First-principles data

We ran r²SCAN+rVV10 on perovskite-type CaTiO₃ in which magnesium replaces 1 of the titanium atoms and lanthanum replaces 2 of the calcium atoms in 8 formula units (lowest arrangement found, stress-free, space group P1) (remark: not checked against measurements) and found that its mean bond length of Mg is 2.036 Å, its shortest bond of Mg is 2.014 Å, its effective coordination number of Mg is 6, its largest displacement of Mg from its ideal site is 0.06 Å and its largest displacement of O from its ideal site is 0.47 Å.
When the gas-phase dissociative ionization e⁻ + Mo(NtBu)2Me2 → Mo(NtBu)2Me + CH3⁺ + 2 e⁻ is calculated with B2GP-PLYP-D3(BJ)//ωB97X-D3(BJ) (remark: not checked against measurements), the thermochemical threshold energy at 0 K is 12.84 eV.
We ran rev-vdW-DF2 on atomic O adsorbed on Ni-terminated δ-Ni2Si(100) (axes b < a < c) (remark: this method missed its lab check) and found that its formation energy (against H2O(g) and H2(g)) is -0.27 eV.
We ran optB88-vdW//rev-vdW-DF2 on Cl atom transfer from adsorbed SiCl₂OH to the Si-terminated (112) surface of tetragonal MoSi₂, leaving SiClOH* (remark: the same calculation in rev-vdW-DF2 missed its lab check; the saddle has no imaginary mode on a rigid slab) and found that its activation barrier from the adsorbed reactant is 0.17 eV.
We ran LAK on r²SCAN geometries on an O atom (bonded to 2 Ga and 1 Zn; 3.72 Å from the defect) at an O vacancy (charge +2; the missing O was bonded to 1 Ga and 2 Zn; nearest metals Zn at 2.2 Å, Zn at 2.4 Å, Ga at 2.5 Å, Ga at 2.7 Å and Ga at 2.7 Å) in amorphous InGaZnO₄ generated with a cooling rate of 270 K/ps (remark: such values missed their lab check; a learned potential made the glass; includes a lasting rearrangement of the glass) and found that its quadrupole coupling C_Q of ¹⁷O is 4.24 MHz.
We ran r²SCAN on an extra Cl atom in amorphous Ru50Ta50 (in one cell, at the highest saddle of the easiest endless path, with nearby atoms Ru 2.32, Ta 2.39, Ru 2.49, Ru 2.50, Ta 2.60, Ta 2.61 Å away, without zero-point energy) (remark: not checked against measurements; for H in metallic glasses such barriers are mostly above the measured ones; a learned potential made the glass) and found that its activation energy of permeation (per atom, from Cl2 gas) is 2.89 eV and its activation energy of diffusion is 2.14 eV.
When interstitial H in amorphous In-Ga-Zn oxide (In:Ga:Zn = 4:2:3) (168-atom sample no. 4) is calculated with r²SCAN + transition-state theory (remark: a learned potential made the glass; the activation energy is too high, to judge by measurements), the log10 of the defect's diffusivity in cm²/s (charge +1, at 100 °C) is -21.5, the log10 of the defect's diffusivity in cm²/s (charge +1, at 200 °C) is -17.1, the log10 of the defect's diffusivity in cm²/s (charge +1, at 300 °C) is -14.2 and the log10 of the defect's diffusivity in cm²/s (charge +1, at 400 °C) is -12.1.
We ran r²SCAN + a Boltzmann size-effect model on S-phase Al₂CuMg ((010) top surface, current in that plane and perpendicular to [100], single crystal with fully diffuse surfaces) (remark: not checked against measurements; its bulk resistivity comes from a calculation that missed its lab check) and found that its thin-film resistivity at 295 K (5 nm thick) is 11.3 μΩ cm, its thin-film resistivity at 295 K (10 nm thick) is 8.53 μΩ cm and its thin-film resistivity at 295 K (20 nm thick) is 6.91 μΩ cm.
When the MoCl₄⁺ + OH dissociation channel of isolated MoCl₄(OH)⁺ is calculated with ωB97M-V//ωB97X-D3(BJ) (remark: not checked against measurements), the dissociation energy at 0 K is 2.14 eV.
When Sb on the Ge site in rutile GeO₂ (charge +1, no free-carrier scattering, 1e20 defects/cm³) is calculated with HSE06 (partly with r²SCAN force constants) + T-matrix and Boltzmann transport (remark: the same calculation in r2SCAN missed its lab check on dopants that give free carriers; the defect's scattering is probably a little low), the mean phonon-defect scattering rate (1.5 THz) is 0.13 ns⁻¹, the mean phonon-defect scattering rate (2 THz) is 0.41 ns⁻¹, the mean phonon-defect scattering rate (3 THz) is 2.5 ns⁻¹, the mean phonon-defect scattering rate (4 THz) is 22 ns⁻¹, the mean phonon-defect scattering rate (6 THz) is 27 ns⁻¹ and the mean phonon-defect scattering rate (8 THz) is 22 ns⁻¹.
We ran CCSD(T)//PBE0-D3(BJ) on the gas-phase reaction CdMe2 + NH3 → CdMe(NH2) + CH4 (remark: not checked against measurements) and found that its reaction enthalpy at 298 K is -20.0 kJ/mol.
When an In atom (bonded to 6 O at 2.14 to 2.36 Å) in a-InZnO (In:Zn = 1:1) (defect-free, quenched sample 1) is calculated with LAK on r²SCAN geometries (remark: such values missed their lab check, which had only other elements; a learned potential made the glass), the quadrupole coupling C_Q of ¹¹⁵In is -187 MHz.
When Mo₃Al (space group Pm-3n, No. 223) is calculated with RPBE + defect scattering theory (remark: not checked against measurements), the residual resistivity per at.% of excess Mo (dilute limit, with Mo on Al's site as the compensating defect) is 41.2 μΩ cm and the residual resistivity per at.% of excess Al (dilute limit, with Al on Mo's site as the compensating defect) is 34.0 μΩ cm.
We ran r²SCAN-D4//ωB97X-D3(BJ) (ωB97X-V for some structures) on the formation of RuH₂(C₆H₆) from Ru(C₆H₆) and H₂ by gas-phase oxidative addition (remark: the same calculation in ωB97M-V missed its lab check on activation energies; DFT didn't confirm the whole path) and found that its transition-state enthalpy at 298 K (relative to the separated reactants, triplet path, step 2 of 2) is -82.1 kJ/mol.
When the gas-phase dissociative electron attachment e⁻ + ZnHBr → ZnH + Br⁻ is calculated with PBE0-D3(BJ)//ωB97X-D3(BJ) (remark: not checked against measurements), the thermochemical threshold energy at 0 K is 0.76 eV.
We ran harmonic transition-state theory on RPBE//rev-vdW-DF2 on cyclo[CCCH₂CH₂CCHCHCH₂]_ad + O_ad → cyclo[CCCH₂CHCCHCHCH₂]_ad + OH_ad on the (211) surface of Rh and found that its log10 of the forward rate constant in s⁻¹ (200 °C, per site at unit coverages) is 0.1, its log10 of the forward rate constant in s⁻¹ (300 °C, per site at unit coverages) is 2.4, its log10 of the forward rate constant in s⁻¹ (400 °C, per site at unit coverages) is 4.0 and its log10 of the backward rate constant in s⁻¹ (300 °C, per site at unit coverages) is 0.7.
We ran LDA on an α-In₂Se₃ bilayer with inward-facing fourfold-coordinated sides along the AcBbA BcCaB → AcBbA CaAbC sliding path (under a vertical pressure of 0.5 GPa, sites lettered from the bottom, anions in capitals) (remark: not checked against measurements) and found that its 2D elastic constant C11 of one layer is 71.7 N/m and its 2D elastic constant C12 of one layer is 30.3 N/m.
We ran LDA on Ge-alloyed polar Pca2₁ Hf₀.₅Zr₀.₅O₂ with Ge on 6.25% of cation sites ((001) film at 0% biaxial strain, one quasi-random Hf15Zr15Ge2O64 cell, uniform polarization reversal through the tetragonal structure) (remark: the same calculation in r2SCAN+rVV10 missed its lab check; the tetragonal structure is distorted; real films switch at far lower fields) and found that its intrinsic coercive field from the path's steepest slope (forward) is 8.7 MV/cm and its intrinsic coercive field from the path's steepest slope (backward) is 9.9 MV/cm.
We ran HSE06 on a vacancy of Al next to interstitial H in wurtzite AlN (space group P63mc) (charge +1, spin 3/2, about Cs symmetry, nucleus: Al with 4 N at 1.87 to 1.89 Å, 1.89 Å from the atom with the most spin) (remark: a state with opposed spins is lower; the ground state is unsure; the isotropic part lacks core polarization) and found that its principal ²⁷Al hyperfine value (smallest in size) is -8.80 MHz, its principal ²⁷Al hyperfine value (middle in size) is -9.87 MHz and its principal ²⁷Al hyperfine value (largest in size) is -10.0 MHz.
We ran HSE06 on r²SCAN geometries on N-doped Ge (Fd-3m, 3.12 at.% substitutional N, 1.4×10²¹ cm⁻³) (periodic array of neutral dopants, at the undoped r2SCAN lattice, no spin-orbit coupling, conduction band edge taken at L) (remark: not checked against measurements; its carriers are neither clearly free nor bound) and found that its theoretical mean energy of the impurity band in the gap (above the valence band edge) is 0.62 eV, its theoretical bottom of the impurity band in the gap (above the valence band edge) is -0.17 eV, its theoretical top of the impurity band in the gap (above the valence band edge) is 0.85 eV, its filling of the impurity band in the gap is 50 %, its share on N of the impurity band in the gap is 11 % and its share on N's neighbors of the impurity band in the gap is 33 %.
We ran r²SCAN+rVV10 on the etch step (*Si)SiF3 + F(g) → *Si• + SiF4(g) (F• breaking the last Si-Si back bond; once the site has reacted with 2 F2) on Si(111), with one F on each top Si atom (1.15 nm² cell) (remark: not checked against measurements; an adsorbed atom starts beneath the surface; its electronic state is in doubt) and found that its reaction energy (from the separated reactants to the adsorbed products, before desorption) is -5.17 eV and its desorption energy of the gaseous product is 0.42 eV.
We ran ωB97M-V//ωB97X-D3(BJ) on the gas-phase ion-pair formation e⁻ + SiMe(NH2)2 → Si(NH2)2⁺ + CH3⁻ + e⁻ (remark: not checked against measurements) and found that its thermochemical threshold energy at 0 K is 9.75 eV.
We ran r²SCAN on substitutional N at the O site in amorphous In₂O₃ (remark: a learned potential made the glass; not checked against measurements, and a related check on crystals missed; a single hole may be bound too weakly) and found that its standard deviation over sites of the transition level (+1/0) is 0.41 eV, its standard deviation over sites of the transition level (0/-1) is 0.36 eV, its standard deviation over sites of the transition level above valence band (+1/0) is 0.44 eV and its standard deviation over sites of the transition level above valence band (0/-1) is 0.37 eV.
When yttrium-doped wurtzite AlN (8.33% of cation sites) with dopants only in alternate basal planes (stress-free, Al44Y4N48 cell, single domain) is calculated with r²SCAN+rVV10, the clamped-ion piezoelectric constant e33 is -0.46 C/m², the internal-strain part of the piezoelectric constant e33 is 2.06 C/m² and the clamped-ion elastic constant C33 is 443 GPa.
When a H interstitial defect neighboring an Al monovacancy in alpha-Al₂O₃ (space group R-3c, No. 167) (in its lowest form at each charge) is calculated with HSE06 (remark: the spin is unsure; not checked against measurements), the transition level above valence band (0/-1) is 1.37 eV, the pressure coefficient of the transition level's height above the valence band (0/-1) is 1 meV/GPa and the pressure coefficient of the transition level's depth below the conduction band (0/-1) is 50 meV/GPa.
When the gas-phase reaction InMe2(iPr) → InHMe2 + propene is calculated with r²SCAN-D4//PBE0-D3(BJ) (remark: not checked against measurements), the activation enthalpy at 298 K (one step) is 131.2 kJ/mol.
When substitutional S at the Ru site of the Σ5 (210)[001] symmetric tilt grain boundary in CsCl-type RuAl (one solute atom per 1.19 nm²) is calculated with PBEsol (remark: not checked against measurements), the Rice-Wang change in the work of separation per solute atom (negative if embrittling) (solute at its most stable site on either fracture surface) is -1.36 eV.
We ran ωB97X-D3(BJ) on gaseous MoSCl⁻ (quintet, anion of: chlorosulfidomolybdenum) and found that its Mo-S distance is 2.179 Å, its Mo-Cl distance is 2.392 Å and its Cl-Mo-S angle is 138 degrees.
We ran PBEsol on lanthanum-doped wurtzite Al₀.₇₅Sc₀.₂₅N (8.33% of cation sites) ((0001) film at 0% biaxial strain, one quasi-random Al32Sc12La4N48 cell) (remark: the same calculation in r2SCAN+rVV10 missed its lab check) and found that its optical permittivity perpendicular to c is 5.78 and its optical permittivity along c is 5.96.
We ran r²SCAN+rVV10 on the reaction MoF6 → MoF5* + F* on (2×1)-O/W(110) with 1/2 ML of O at 3-fold sites (1.13 nm² cell) and found that its Mo-F distance at the transition state (a bond that the reaction breaks) is 2.21 Å, its lower bound on the transition state's imaginary frequency is 102 cm-1 and its zero-point correction to the transition-state energy (relative to the separated reactants) is -0.02 eV.
When the elementary step CH₂C(CH₂)CHO* + * → CH₂C(CH₂)CO* + H* on Ru(10-11) is calculated with RPBE//rev-vdW-DF2, the activation barrier from the adsorbed reactant is 0.44 eV.
We ran RPBE//rev-vdW-DF2 on the reaction Al(CH3CH(CH2)CH3)I2* → AlI2* + CH3CH(CH2)CH3* on Al-terminated θ-CuAl2(001) and found that its activation barrier from the adsorbed reactant is 1.01 eV and its energy of the transition state relative to the gas-phase reactant is 0.06 eV.